Simulation summary

Crystal, System, Method, Remark, "Initial-state part of the O 1s shift (relative to O bonded to C in gaseous CCTBA, after adding the adsorbate-free surface's work function) [eV]"
clean Pt(111), "O atom (in C12H9Co2O6; bonded to C; O-C 1.14 Å; one of 2 alike) of reacted dicobalt hexacarbonyl tert-butylacetylene (split into C12H9Co2O6 (on Pt) and H (on Pt)), coverage 0.94 per nm²", r2SCAN ΔSCF on r2SCAN+rVV10 geometries, not checked against measurements; other products may be lower, 0.72